Calculated properties

DFT-PBEsol gives Sr3Cu2In4 in C2/m a volume of 26.1 Å³ per atom.

DFT-PBEsol predicts that ScRuPtSn intermetallic in No. 119 has an elastic Debye temperature of 352.5 K.

hybrid DFT (HSE06) gives substitutional chlorine on the fluorine site (Cl_{F}) (7-fold site) in strontium silver fluoride (SrAg6F8) in No. 148 (on 1 of 24 sublattice sites) a calculated widest gap near the Fermi level of 2.380 eV and a calculated gap between filled and empty levels of 2.380 eV.

optPBE-vdW predicts that Cu4In4Se5S3 in Imm2 has a formation energy of -0.49 eV per atom.

r2SCAN+rVV10 predicts that TiNi2Cu intermetallic in No. 123 has a formation energy of -0.28 eV per atom.

LC-ωPBE predicts that a neutral rubidium-on-francium antisite (Rb_{Fr}) in francium rubidium antimonide (FrRbSb3) in No. 69 (30 atoms/cell) has a calculated widest gap near the Fermi level of 3.860 eV and a calculated gap between filled and empty levels of 3.860 eV.

hybrid DFT (HSE06) predicts that Fr3HBr2 in No. 164 (remark: doubtful) has a hole mass (harmonic mean over directions) of 6.799 m_e.

DFT-PBEsol gives a sheet of AcFI2 an ionization energy of 6.61 eV.

DFT-PBEsol predicts that KFeCl3 in C2/m has a lattice constant a of 11.96 Å, a lattice constant b of 8.940 Å, a lattice constant c of 4.959 Å, a density of 2.525 g/cm³, a mean distance to the nearest neighbour of 2.438 Å and a β of the conventional cell of 92.40 °.

hybrid DFT (HSE06) predicts that titanium gallium nitride (Ti7GaN2) in No. 225 (remark: doubtful: the average over energy may be far from the value at the Fermi level itself, and can even change the other way) has a density of states within about 0.4 eV of the Fermi level of 0.683 states/eV per atom.

r2SCAN+D3(BJ)-ATM predicts that substitutional fluorine on the oxygen site (F_{O}) in SrCa2TeO6 in No. 148 (on 1 of 18 sublattice sites) has a net spin moment of the cell of 1 μB and a largest spin moment on one atom of 0.149 μB.

r2SCAN+SOC predicts that a neutral vacant gold site (Va_{Au}) (6-fold site) in La3Au8In3 intermetallic in No. 12 (28 atoms/cell) has a density of states within about 0.4 eV of the Fermi level of 0.525 states/eV per atom.

r2SCAN+rVV10 gives a neutral molybdenum-on-copper antisite (Mo_{Cu}) in copper molybdenum telluride (Cu2MoTe4) in No. 82 (35 atoms/cell) a mean outward shift of the defect site's first shell of neighbours of 0.055 Å and a largest shift of a host atom of 0.078 Å.

MACE-MPA-0 (machine-learned potential) predicts that Ni6TiGe4 in P-6m2 has a volume of 13.0 Å³ per atom.

TPSS gives magnesium nickel sulfide (Mg2NiS4) in No. 65 (remark: doubtful: it includes the strain energy of another functional's geometry) a formation energy of -0.91 eV per atom.

DFT (LDA) predicts that the (11-20) face of lutetium silver telluride (LuAgTe2) in No. 164 (10.6 Å slab) (remark: doubtful: it includes the strain energy of another functional's geometry) has a surface energy of 0.69 J/m².

optPBE-vdW predicts that a neutral vacant palladium site (Va_{Pd}) in palladium telluride (Pd3Te8) in No. 148 (Pd-rich environment, 33 atoms per supercell) (remark: doubtful: it includes the strain energy of another functional's geometry) has a formation energy of 1.21 eV.

hybrid DFT (HSE06) gives CsRb3Cd2Sn2 intermetallic in No. 6 (remark: doubtful: it includes the strain energy of another functional's geometry) a formation energy of -0.21 eV per atom.

DFT (r2SCAN) gives a neutral vacant vanadium site (Va_{V}) (site 2 of 3) in vanadium tin oxide (V3SnO8) in No. 3 (24 atoms/cell) a mean outward shift of the defect site's first shell of neighbours of 0.205 Å and a largest shift of a host atom of 0.322 Å.

DFT (r2SCAN) predicts that the (100) face of In4PAs2Sb in No. 121 (9.2 Å slab) has a surface energy of 0.99 J/m².

hybrid DFT (HSE06) gives the (11-20) face of Nb4SnC2S in No. 187 (8.1 Å slab) (remark: doubtful: it includes the strain energy of another functional's geometry) a surface energy of 2.19 J/m².

HSE03 predicts that SrScP in P4/nmm has a density of states within about 0.2 eV of the Fermi level of 0.621 states/eV per atom.

DFT (LDA) predicts that the (10-10) face of FeGa2Al6 intermetallic in No. 189 (12.1 Å slab) has a magnetic moment of 0.05 μB per atom.

DFT-PBEsol predicts that Ce6CoSn2 in P-62m (remark: doubtful) has a magnetic moment of 0.12 μB per atom.